Computed values

Q: What does HSE06 give for a neutral Mn-on-Ge antisite in a sheet of Mn2GeI6 (36-atom cell) (remark: not the ground state)?
A: The ionization potential is 6.62 eV.